DFT results

With DFT (r2SCAN), we obtain for InNiMg in Fddd, no. 70 an average volume per atom of 17 Å3/atom.